Crystal & Symmetry & Case & Method & Result \\
\hline
(131) Ni₂RhGe₃ surface & Cmmm & non-spin-polarized & r2SCAN meta-GGA & vacuum work function 4.6 eV \\
PbZrI₆ & P-31c & - & r²SCAN+rVV10 & V/N 42 Å³ per atom \\